Calculations on ordered LiCl0.5Br0.5 [No. 38] with DFT-PBEsol yield a formation energy of -1.7 eV per atom. With PBE+SOC, we obtain for a two-dimensional (2D) nanosheet of ordered GaSe0.5S0.5 (isotropic in-plane strain of +2%) (remark: doubtful) a hole mass (harmonic mean over directions) of 2.824 m_e. Calculations on palladium monosilicide [No. 194] with DFT (LDA) yield a density of states within about 0.2 eV of the Fermi level of 0.449 states/eV per atom, a mean Fermi velocity of 7.257 10⁵ m/s and an energy relative to the P213 structure of -21.63 meV/atom. Calculations on a two-dimensional (2D) nanosheet of ordered W0.5Mo0.5O3 (uniaxial ΔL/L_0 = +2% along the in-plane direction orthogonal to a shortest lattice vector) with WC (remark: doubtful) yield an ionization energy of 8.9 eV. Calculations on Cd3S2Te [No. 156] with PET-OMAD-S (machine-learned potential) yield a volume of 28 Å³ per atom. Calculations on Mo2Se3Te [Imm2] (+1.5% biaxial strain in the (010) plane) with r2SCAN+D3(BJ) yield a longest distance from Se to its first shell of neighbours of 2.552 Å and a strain normal to the (010) plane of -0.678 %. With DFT-PBEsol, we obtain for anti-Ruddlesden-Popper Ca4Sb2O [I4/mmm] (+1.6% biaxial strain in the (001) plane) a hole mass (harmonic mean over directions) of 0.293 m_e, an energy relative to the unstrained cell of 4.295 meV/atom and a mean in-plane stress, positive in tension of 1.751 GPa. With DFT (LDA), we obtain for ordered PtS0.2SeTe0.8 [No. 156] (remark: doubtful: the average over energy may be far from the value at the Fermi level itself, and can even change the other way) a density of states within about 0.4 eV of the Fermi level of 0.331 states/eV per atom. With DFT-PBE, we obtain for indium nickel oxide (InNiO3) [No. 99] (remark: not the ground state) a density of states within about 0.2 eV of the Fermi level of 0.348 states/eV per atom, a spin polarisation near the Fermi level of 19.69 % and a largest spin moment on one atom of 0.447 μB. With PET-OMat-S (machine-learned potential), we obtain for tungsten titanium niobium oxide (WTiNb2O8) [No. 6] a volume of 12 Å³ per atom. Calculations on Ge2V2O5 [No. 164] with DFT-r2SCAN yield a density of states within about 0.2 eV of the Fermi level of 0.418 states/eV per atom, a spin polarisation near the Fermi level of 68.89 % and a largest spin moment on one atom of 1.158 μB. With MACE-MPA-0 (machine-learned potential), we obtain for lead mercury zinc telluride (PbHg2ZnTe4) [No. 25] a volume of 38 Å³ per atom.